Computed values

With PET-OMat-S (machine-learned potential), we obtain for In4Ga4As4BiSb3 in R3m, no. 160 a Debye temperature (elastic) of 226.9 K. With MACE-MPA-0 (machine-learned potential), we obtain for TiW3Si2C6 in P31m, no. 157 a Debye temperature (elastic) of 302.4 K. With GGA-PBEsol, we obtain for TaWMo2Si8 in Cmm2 a Debye temperature (elastic) of 629.0 K. With LDA, we obtain for ordered Ba0.5Sr0.5Zr0.5Ti0.5O3 in F-43m, no. 216 a Debye temperature (elastic) of 599.4 K. With GGA-PBEsol, we obtain for TaSiC2 in R3m, no. 160 a Debye temperature (elastic) of 492.0 K. With Stillinger-Weber (force field), we obtain for ordered CdSe0.5S0.5 in Cm, no. 8 a Debye temperature (elastic) of 289.4 K. Calculations on MnBa2O3 in C2/c, no. 15 with GGA-PBE (remark: not the ground state) yield a Debye temperature (elastic) of 292.0 K. Calculations on ordered YRe2Si0.5Ge0.5C in Amm2, no. 38 with PET-MAD-S 1.6 (machine-learned potential) yield a Debye temperature (elastic) of 343.7 K.